formula, system, functional, remark, result
amorphous SiO2 surface with 4.1 F atoms per nm², "reaction HfCp(NMe2)3 → Hf(C5H5)(NMe2)2* + NMe2* (opening one of the surface's Si-O bonds; HfCp(NMe2)3 = (cyclopentadienyl)tris(dimethylamido)hafnium), 1.45 nm² supercell", ωB97M-V//r2SCAN+rVV10, r2SCAN+rVV10 missed its lab check on barriers; one patch of a glass that a learned potential made; the slab has a lower form, activation barrier from the adsorbed state -0.01 eV; ΔETS (vs. separated reactants) -1.05 eV
"Si(111) capped by a monolayer of H, one on each topmost Si", "etch step (*Si)SiHF2 → *SiH + SiF2(g) (SiF2 leaving), 1.15 nm² surface cell", HSE06-D3(BJ)//r2SCAN+rVV10, r2SCAN+rVV10 missed its lab check on barriers, forward activation energy 2.31 eV; transition-state energy relative to the adsorbed products 0.78 eV